DFT results

| Formula | Space group | Theory | Result |
|---|---|---|---|
| monoclinic Ba1 Bi2 O2 Sr1 Te3 | Cm | DFT-PBEsol | Hill-averaged shear modulus GH 18.81 GPa; Young's modulus (Voigt–Reuss–Hill average) 47.48 GPa; isotropic Poisson ratio (VRH) 0.262; longitudinal wave velocity of the polycrystalline aggregate 2.920 km/s; isotropic aggregate VS 1.657 km/s |
| triclinic Br4 I2 Na2 Pt1 | P-1 | PET-MAD-S 1.6+D3(BJ) (machine-learned potential) | Hill-averaged shear modulus GH 8.10 GPa; Young's modulus (Voigt–Reuss–Hill average) 21.06 GPa; highest Gamma-point phonon wavenumber of the calculated cell 218.7 1/cm; enthalpy of mixing ΔH_mix from the R-3 end members Na2PtI6 and Na2PtBr6 8.313 meV atom⁻¹; isotropic Poisson ratio (VRH) 0.299 |
| trigonal As3 Ga2 In4 P3 | P3m1 | PET-OMat-S (machine-learned potential) | Hill-averaged shear modulus GH 30.77 GPa; Young's modulus (Voigt–Reuss–Hill average) 78.05 GPa; elastic constant C11 100.7 GPa; elastic constant C12 35.95 GPa; elastic constant C13 28.96 GPa; elastic constant C33 116.3 GPa |
| TiPtPd2 | Cmcm | SevenNet-0 (machine-learned potential) | Hill-averaged shear modulus GH 34.85 GPa; Young's modulus (Voigt–Reuss–Hill average) 98.13 GPa; isotropic Poisson ratio (VRH) 0.408; longitudinal wave velocity of the polycrystalline aggregate 4.255 km/s; isotropic aggregate VS 1.678 km/s; Debye characteristic temperature from elastic data 228.1 K |